| Crystal | Theory | Barrier height from the adsorbed reactant to the transition state [eV] |
|---|---|---|
| reaction RuO(MeCp)* → Ru(MeCp)* + O* on Ru(0001) | RPBE//rev-vdW-DF2 | 0.18 |